HgPbS2 (space group P-4m2, no. 115)
functional: LDA
remark: doubtful
hole mass (harmonic mean over directions): 0.903 m_e

BiAlF6 (space group R-3)
functional: LDA
remark: doubtful
hole mass (harmonic mean over directions): 5.831 m_e

BaZnBiH (space group P3m1, no. 156)
functional: r2SCAN
hole mass (harmonic mean over directions): 0.103 m_e

Ca2PbCl6 (space group C2/m, no. 12)
functional: revTPSS
hole mass (harmonic mean over directions): 1.846 m_e

InBi5S2Se2Te5 (space group Cm, no. 8)
functional: rVV10
hole mass (harmonic mean over directions): 0.202 m_e
energy of mixing from Bi6S2Se2Te5 and In6S2Se2Te5 in the C2/m structure: 4.312 meV/atom

Mg2CuGaSe4 (space group I-42m, no. 121)
functional: PBEsol
hole mass (harmonic mean over directions): 0.427 m_e
shear modulus (Hill average): 19.87 GPa
Young's modulus (Hill average): 53.46 GPa
elastic constant C11: 72.29 GPa
elastic constant C12: 50.35 GPa

Pb2SeS (space group C2/m)
functional: optB86b-vdW
remark: doubtful
hole mass (harmonic mean over directions): 0.128 m_e

Ba2Al2O5 (space group I-42m)
functional: PBEsol+D3
hole mass (harmonic mean over directions): 2.071 m_e

InSbO3 (space group Pna2_1, no. 33)
functional: r2SCAN+D4
hole mass (harmonic mean over directions): 1.454 m_e

SrGe4O9 (space group C2, no. 5)
functional: r2SCAN
remark: doubtful
hole mass (harmonic mean over directions): 3.442 m_e

Rb5InC2O6F2 (space group Pm, no. 6)
functional: LDA
remark: doubtful
hole mass (harmonic mean over directions): 1.957 m_e

RbPSe3 (space group Immm, no. 71)
functional: PBEsol
remark: doubtful
hole mass (harmonic mean over directions): 0.647 m_e

In5P4Sb (space group Imm2, no. 44)
functional: r2SCAN+D4
hole mass (harmonic mean over directions): 0.306 m_e

CuHg2ScSe4 (space group I-4, no. 82)
functional: r2SCAN
remark: doubtful
hole mass (harmonic mean over directions): 1.403 m_e

Rb2TaSI5 (space group I4mm, no. 107)
functional: r2SCAN
remark: doubtful
hole mass (harmonic mean over directions): 0.849 m_e

Au2CdI4 (space group I-42m, no. 121)
functional: WC
hole mass (harmonic mean over directions): 0.378 m_e